Crystal  Space group  Case  Theory  Remark  Result
polar Pca2₁ phase of ZrO2 with 3.12 cat.% Y and H on 1.56% of anion sites  -  zero pressure, single Zr31YO63H SQS realization, lowest switching path found with all atoms free to move independently, 32 f.u.  DFT-LDA  not checked against measurements; its saddle is one of uniform reversal  ΔE_sw (switching barrier) 33.2 meV per formula unit
HfZrO4  Pc  C on O's site next to Mg on Hf's site, polar orthorhombic phase, Hf and Zr in alternate (001) planes, charge -1, spin 1/2, on the O site with 2 Hf and 1 Zr at a mean 2.11 Å, about C1 symmetry, nucleus: O with 2 Zr at 2.10 to 2.21 Å, 1 Mg at 2.17 Å and 1 Hf at 2.18 Å, 2.75 Å from the atom with the most spin  HSE06 hybrid DFT  -  Fermi contact hyperfine coupling a_iso of ¹⁷O -21.0 MHz; electron–nuclear dipolar coupling constant T for ¹⁷O (A∥ = A_iso + 2T) -5.84 MHz; quadrupolar coupling constant χ of oxygen-17 1.43 MHz; nuclear quadrupole coupling asymmetry η 0.70; spin density integrated over the atom's Voronoi cell 0.042 electrons; s-orbital spin population in the atom's PAW sphere 0.003 electrons
bare Ta(110)  -  ordered monolayer of the carboxylic acid C12H24O2 (R-COOH → RCOO* + ½ H2, R = undecyl), 5.21 molecules per nm², 2 per cell  optB88-vdW on rev-vdW-DF2 geometries  this kind of calculation missed its lab check; such changes were mostly too negative; noisy by about 0.05 eV; a carboxylate has bent over, and binds through its carbon too  coating-induced work function change -1.21 eV
clean Ir(111)  -  band of the antisymmetric N-C stretch of CH3 bonded to N (mixed with the rock of CH3 bonded to N; the lower in wavenumber of 2 such; one mode per cell) at the reacting site before the step NMe2* + H* → HNMe2 (earlier: HNMe2 dissociates at a bond to H), supercell cross-section 1.0 nm²  rev-vdW-DF2  not checked against measurements  infrared intensity per cell for polarization perpendicular to the surface 0.0 km/mol
hydroxylated monoclinic HfO2 (-111) with terminal OH, bridging OH and H2O densities of 2.3, 2.3 and 2.3 nm⁻² respectively  -  reaction O-H* + AlMe3 → O-AlMe2* + CH4 (first ligand exchange), periodic surface cell, 1.31 nm²  rev-vdW-DF2//r²SCAN+rVV10  r2SCAN+rVV10 missed its lab check on barriers; other bonds change too  transition-state energy relative to the adsorbed state 0.43 eV
IGZO  P2/m, no. 10  Zn–Sn complex (Zn_Ga–Sn_In), ordered cation arrangement, at the In site with 6 O nearest neighbours, mean distance 2.19 Å, net magnetization 1 μB in charge state +1 and 0 μB in charge state 0  r2SCAN meta-GGA  one charge would lose its carrier to a band; this method missed its lab check  (1+/0) level relative to the valence band maximum -0.05 eV; (1+/0) level's depth below the conduction band minimum 1.85 eV
MgZnSe2  P-4m2  interstitial Mn, an ordered alloy  r²SCAN+rVV10 with HSE06 band edges  a lower state may be missing  upper limit of the stable charge-state range 2 e; lowest stable charge state 0.00 e
(2×1)-reconstructed Ge(100) surface with each dimer atom capped by a single F  -  etch step (*Ge)2(*GeF)GeF + H2O(g) + H2O(g) → (*Ge)2(*GeF)Ge(OH) + HF(g) + H2O(g) (H2O replacing F, with a second H2O as the proton's relay), supercell cross-section 1.28 nm²  HSE06-D3(BJ)//r²SCAN+rVV10 with a CCSD(T) cluster correction  not checked against measurements  E_coads (both molecules before reaction, negative when bound) -1.29 eV; reaction energy from separated reactants to separated products 0.11 eV; E(adsorbed products) − E(separated reactants) -1.07 eV; total desorption energy of the two gaseous products 1.17 eV
the gas-phase protolysis ScCp2Cl + HCl → ScCpCl2 + CpH  -  -  ωB97X-D3(BJ)  -  length of the newly formed Sc–Cl bond in the first product 2.30 angstrom; Mayer bond order between the newly bonded Sc and Cl atoms in the first product 1.04; Hirshfeld charge of Sc in the first product 0.54 e; interatomic distance R(H-C) of the newly created bond in the second product 1.11 angstrom; BO_Mayer(H–C) of the new bond in product 2 0.92
hfac⁺ (rearranged) + GaCl2 + 2 e⁻ dissociative-ionization channel of e⁻ + GaCl2(hfac) in the gas phase  -  hfac: hexafluoroacetylacetonato  B2GP-PLYP-D3(BJ)//ωB97X-D3(BJ)  not checked against measurements  thermodynamic energy threshold E_thr at 0 K 14.62 eV
solid C16H36N2O2Sb2 (SMILES CC(C)(C)[O][Sb]12=[Sb]([O]C(C)(C)C)([N]1C(C)(C)C)[N]2C(C)(C)C)  -  molecular solid, P21/c, 2 f.u. per primitive cell  rev-vdW-DF2  this method missed its lab check on differences between like compounds; this functional's sublimation energies depend on the pseudopotentials  magnitude of the static lattice energy (vibrations neglected) 130.9 kJ/mol; enthalpy of sublimation at 298 K 128.0 kJ/mol; ΔE (crystal → unrelaxed gas-phase molecules) 135.1 kJ/mol; conformational energy change from the in-crystal to the relaxed gas-phase geometry -4.1 kJ/mol
Gd-doped tetragonal (P42/nmc) HfO2 with Gd on 6.25% of cation sites and compensating vacancies on 1.56% of O sites  -  in-plane cell vectors of the polar phase's (111) plane scaled by +3% biaxial strain, own orientation of lowest energy, one special quasi-random Hf30Gd2O63 cell  GGA-PBEsol  the same calculation in r2SCAN+rVV10 missed its lab check; the tetragonal cell is distorted, and is tetragonal only on average  energy referenced to the polar Pca21 film -11.3 meV per formula unit
beta-Si3N4  P63/m  P on N's site, 6h N site, charge -2, P relaxed off the site  r2SCAN meta-GGA  -  on-site force constant of P along the softest direction 6.1 eV/Å²; intermediate principal on-site spring constant k_mid of phosphorus 24.7 eV/Å²; largest eigenvalue of the on-site force-constant matrix of P 32.8 eV/Å²
H-terminated Si(110) (apart from the reaction site)  -  band of the Ge-H stretch of GeH3 bonded to Si (4 modes per cell) at the reacting site after the step Ge2H6(g) → GeH3* + GeH3* (at two top atoms that face each other across a trough (bare Si and bare Si)), supercell cross-section 1.3 nm²  rev-vdW-DF2  the product may have lower forms  average length of the bonds undergoing the stretching vibration 1.542 angstrom
Mo((CH3)3CN)(N(CH3)2) adsorbed on Mo/Si-terminated tetragonal MoSi2(110)  -  -  RPBE//rev-vdW-DF2  the same calculation in rev-vdW-DF2 missed its lab check  E_f (vs. Mo(s), CH4(g), NH3(g), H2(g)) 6.04 eV
hydroxylated wurtzite ZnO(0001) (5.6 bridging OH/nm²)  -  C atom (in C3H9Si; bonded to 3 H and Si; one of 3 alike) of reacted SiHMe3 (split into C3H9Si (on O) and H (on Zn)), adsorption density 0.92 nm⁻²  PBEsol ΔSCF on r²SCAN+rVV10 geometries  its lab check passed, but had no case like this; the slab has an unscreened polarization field; the slab's own field lowers the top's lines by roughly 0.2 eV against the substrate's; other products may be lower  E_B(C 1s) (adsorbate-free surface E_vac = 0, calibrated to one experimental line) 287.35 eV
1L PbSnSeTe (SnS-type, top Sn/Se, bottom Pb/Te)  -  geometry optimization started from a polar phase  DFT-LDA  not checked against measurements  calculated band gap E_g 0.83 eV
amorphous indium zinc oxide with an atomic In:Zn ratio of 2:1  -  O atom (bonded to 1 In and 3 Zn; 3.06 Å from the defect) at an O vacancy holding two H (charge +2; as one H on metal and a hydroxyl; the missing O was bonded to 1 In and 2 Zn; nearest metals Zn at 1.7 Å, In at 2.1 Å, Zn at 2.5 Å, In at 3.4 Å and In at 3.5 Å)  r2SCAN meta-GGA  such values missed their lab check; a learned potential made the glass  ¹⁷O QCC (C_Q) -1.53 MHz; asymmetry parameter of the nuclear quadrupole interaction 0.75
amorphous gallium zinc oxide with an atomic Ga:Zn ratio of 1:5  -  O atom (bonded to 1 Ga and 3 Zn; to 1 Ga and 2 Zn without the defect; 2.59 Å from the defect) at an O vacancy holding two H (charge +2; as one H on metal and a hydroxyl; the missing O was bonded to 1 Ga and 3 Zn; nearest metals Ga at 1.7 Å, Zn at 2.1 Å, Zn at 2.1 Å, Zn at 2.3 Å and Zn at 3.4 Å)  LAK on r²SCAN geometries  such values missed their lab check; a learned potential made the glass  ¹⁷O QCC (C_Q) -1.39 MHz
Si-terminated NiSi2(111)/Si-terminated 3C-SiC(111) coincidence interface with P on the Ni site  -  solute on the most open Ni site, one per 1.13 nm², 9:13 cell match, 13.9° rotation, SiC strain 2.9% and 2.9%  r2SCAN meta-GGA  not checked against measurements; an idealized interface, with no sites tried inside the SiC  E_seg relative to a substitutional site in bulk NiSi2 (negative if bound) -0.70 eV
beta-gallium oxide  C2/m, no. 12  S–Li complex (S_O–Li_Ga), charge +1, spin 1/2, on the Ga site with 4 O at a mean 1.84 Å and the O site with 3 Ga at a mean 1.91 Å, about C1 symmetry, nucleus: O with 1 Li at 1.79 Å and 2 Ga at 1.79 to 1.84 Å, 2.78 Å from the atom with the most spin  HSE06 hybrid DFT  this charge is never the stable one  N_p↑ − N_p↓ in the atom's PAW sphere 0.026 electrons
amorphous In-Ga-Zn-O (In:Ga:Zn = 2:3:1)  -  O atom (bonded to 1 In, 2 Ga and 1 Zn at 1.91 to 2.34 Å), melt-quench model no. 8, without defects  HSE06 on r²SCAN geometries  such values missed their lab check; a learned potential made the glass; the sign means little, as η is near 1  ¹⁷O QCC (C_Q) -1.99 MHz
Mg at a Σ = 13 (31-40)[0001] symmetric tilt GB in hexagonal close-packed Ru  -  one solute per 0.83 nm² of boundary area  r2SCAN meta-GGA  not checked against measurements; the host has moments that may be an artifact  solute segregation energy at the fracture surface, lowest-energy site of both surfaces, relative to a substitutional site in bulk Ru (negative means attraction to the surface) -2.31 eV
P42/nmc tetragonal HfO2:(Y,H), Y on 3.12% of cation sites, H on 1.56% of anion sites  -  σ = 0, single SQS configuration, Hf31YO63H  HSE06 hybrid DFT  not checked against measurements; the tetragonal cell is distorted, and is tetragonal only on average  calculated band gap E_g (counting any defect levels) 6.22 eV